{"formula": "orthorhombic LuIrGe", "sg": "Pnma, no. 62", "xc": "r²SCAN", "principal EFG component V_zz at the Ir site [×10²¹ V/m²]": -14.2, "(V_xx − V_yy)/V_zz at the Ir site": 0.91}